At the SevenNet-0 (machine-learned potential) level, YbWF6 (space group Fm-3m) shows an arithmetic mean of the Voigt and Reuss shear moduli of 20.20 GPa, an E_VRH of 55.07 GPa, a c11 of 138.3 GPa, a c12 of 31.40 GPa, a c44 of 9.07 GPa and a Poisson's ratio (Hill) of 0.363. According to PET-OMat-S (machine-learned potential), YCu4Si2 (space group I4/mmm) has an arithmetic mean of the Voigt and Reuss shear moduli of 38.29 GPa, an E_VRH of 103.3 GPa, a c11 of 175.2 GPa, a c12 of 104.1 GPa, a c13 of 62.01 GPa and a c33 of 220.9 GPa.